[r2SCAN molecular dynamics] uncovered W(100) substrate, one impact of a neutral 25 eV He atom, normally incident, aimed 1.19 Å from a top-layer W atom and 1.11 Å from one 1.5 Å deep, substrate temperature 0 K, depths relative to the highest substrate atom, negative above it (remark: one trajectory, not a mean): slab KE at t = 12.4 fs = 0.19 eV, slab KE at t = 13.8 fs = 0.57 eV, slab KE at t = 20.1 fs = 1.63 eV, slab KE at t = 26.4 fs = 1.59 eV, slab KE at t = 30.4 fs = 1.45 eV, slab KE at t = 36.2 fs = 1.20 eV
[r2SCAN molecular dynamics] bare Pt(111), one impact of a neutral 14.3 eV Xe atom, incident at 45° from the normal, on a line that passes 0.44 Å from Pt at the top and 1.89 Å from Pt at the top, slab at 0 K, depths below the host's highest atom, negative above it (remark: one trajectory, not a mean): slab KE at t = 1.3 fs = 0.00 eV, slab KE at t = 16.5 fs = 0.00 eV, slab KE at t = 30.6 fs = 0.00 eV, slab KE at t = 44.8 fs = 0.00 eV, slab KE at t = 59.1 fs = 0.01 eV, slab KE at t = 74 fs = 0.16 eV
[r2SCAN molecular dynamics] pristine Si(100) in the p(2×2) asymmetric-dimer structure, one impact of a neutral 50 eV Ar atom, normally incident, aimed 1.79 Å from a top-layer Si atom and 0.84 Å from one 1.4 Å deep, substrate temperature 0 K, depths relative to the highest substrate atom, negative above it (remark: one trajectory, not a mean): slab KE at t = 27.3 fs = 6.53 eV, slab KE at t = 74.9 fs = 20.26 eV, slab KE at t = 207 fs = 11.38 eV, slab KE at t = 279 fs = 10.06 eV, slab KE at t = 357 fs = 11.86 eV, slab KE at t = 399 fs = 11.34 eV